At the r²SCAN level, orthorhombic ordered Sr$_{0.5}$Ca$_{1.5}$Pt (space group Pmc2$_{1}$) shows an interband ε2 (0.5 eV) of 35, an interband ε2 (0.75 eV) of 33, an interband ε2 (1 eV) of 31, an interband ε2 (1.25 eV) of 33, an interband ε2 (1.5 eV) of 27 and an interband ε2 (2 eV) of 11. At the r²SCAN level, monoclinic Sn$_{2}$Nb$_{3}$Ti$_{2}$ (space group C2/m) shows an interband ε2 (3 eV) of 17 and an interband ε2 (5 eV) of 11. At the r²SCAN level, tetragonal GaPt$_{2}$YSi (space group P4/nmm) shows an interband ε2 (3 eV) of 7.5 and an interband ε2 (5 eV) of 8.5. According to r²SCAN, monoclinic Al$_{2}$Cu$_{4}$Sr$_{3}$ (space group C2/m) has an interband ε2 (3 eV) of 4.0 and an interband ε2 (5 eV) of 4.9. According to r²SCAN, hexagonal Zr$_{3}$CaN$_{4}$ (space group P6$_{3}$/mmc) has an interband ε2 (3 eV) of 1.9 and an interband ε2 (5 eV) of 5.0. According to r²SCAN, tetragonal InRhNiTi (space group I-4m2) has an interband ε2 (3 eV) of 24 and an interband ε2 (5 eV) of 8.6. At the r²SCAN+rVV10 level, rhombohedral Y$_{3}$La$_{4}$SrTe$_{8}$ (space group R-3m) shows an interband ε2 (3 eV) of 1.8 and an interband ε2 (5 eV) of 9.7. According to r²SCAN, hexagonal Al$_{3}$CuLa$_{3}$Ge$_{2}$ (space group P-62m) has an interband ε2 (3 eV) of 16 and an interband ε2 (5 eV) of 6.8. According to r²SCAN, stannite SnHgCu$_{2}$Se$_{4}$ (space group I-42m) has an interband ε2 (3 eV) of 4.9 and an interband ε2 (5 eV) of 7.7. At the r²SCAN level, tetragonal Pd$_{4}$CaGe$_{2}$ (space group P4$_{2}$/mnm) shows an interband ε2 (3 eV) of 8.2 and an interband ε2 (5 eV) of 5.2. At the r²SCAN level, Ni6Zn5Ga (space group P2/m) shows an interband ε2 (3 eV) of 6.4 and an interband ε2 (5 eV) of 7.8. According to r²SCAN, monoclinic Ga$_{3}$Pd$_{4}$Mg$_{2}$ (space group C2/m) has an interband ε2 (0.5 eV) of 69, an interband ε2 (0.75 eV) of 41, an interband ε2 (1 eV) of 29, an interband ε2 (1.25 eV) of 20, an interband ε2 (1.5 eV) of 15 and an interband ε2 (2 eV) of 9.6.